DFT results

compound, space group, system, method, remark, result
Co2CuSi2, "P4/mbm, No. 127", "Au substituting for Co (Au_Co), 1 in 12", DFT (PBEsol), -, density of states within about 0.4 eV of the Fermi level 0.342 states/eV per atom
NiTi3, "Pm-3n, No. 223", "Co substituting for Ni (Co_Ni), 1 in 8", DFT (r2SCAN), -, density of states within about 0.4 eV of the Fermi level 1.250 states/eV per atom
In4PdZn, "P4/mmm, No. 123", "(1 0 1)-oriented surface, 3.7 Å film", r²SCAN+SOC, doubtful, density of states within about 0.2 eV of the Fermi level 0.418 states/eV per atom
Hf2Si2Ti, "P4/mbm, No. 127", -, DFT (LDA), doubtful: it includes the strain energy of another functional's geometry, formation energy -0.84 eV per atom
AlAs4In6Sb3, "R3m, No. 160", "neutral As vacancy (V_As) (site 1 of 4), 42-atom cell", r²SCAN+D3(BJ)-ATM, -, calculated gap between filled and empty levels 0.000 eV
CsH3Na2, "Immm, No. 71", "Pb substituting for Na (Pb_Na), 1 in 18", AM05, -, net spin moment of the cell 0.998 μB; largest spin moment on one atom 0.389 μB
Sr2Ni4MgZn5, Cmmm, -, DFT (PBEsol), -, bulk modulus 83 GPa
GePbSe3Sn2Te, "Amm2, No. 38", -, rVV10, -, highest zone-centre vibration of the computed cell 189.8 cm⁻¹